formula	case	theory	result
monoclinic hafnium oxide	S dopant on an O site complexed with a S dopant on an O site, charge -1, spin 1/2, on the O site with 3 Hf at a mean 2.08 Å and the O site with 3 Hf at a mean 2.08 Å, about C1 symmetry, nucleus: S with 4 Hf at 2.40 to 3.09 Å and 1 O at 2.72 Å, part of the defect, 2.41 Å from the atom with the most spin	HSE06 hybrid DFT	³³S nuclear quadrupole coupling constant -6.49 MHz; η 0.75; site spin magnetisation (Voronoi-cell integration) 0.013 electrons; Np↑ − Np↓ in the atom's PAW sphere -0.003 electrons; d contribution to the site's PAW-sphere spin magnetisation 0.004 electrons
wurtzite gallium nitride	Mn dopant on a Ga site complexed with a S dopant on a N site, charge +1, spin 2, about Cs symmetry, nucleus: S with 3 Ga at 2.24 to 2.26 Å and 1 Mn at 2.34 Å, part of the defect, 2.34 Å from the atom with the most spin	PBEsol on HSE06 geometries	³³S nuclear quadrupole coupling constant 3.72 MHz; site spin magnetisation (Voronoi-cell integration) 0.093 electrons